Calculated properties

vdW-DF3-opt1 predicts that Y₂Au₄Zn₅ [Fmmm, No. 69] has a density of states within about 0.4 eV of the Fermi level of 0.379 states/eV per atom.
HSE predicts that Hg₄Po₃Te [Pm3̄m, No. 221] has a bulk modulus of 51 GPa.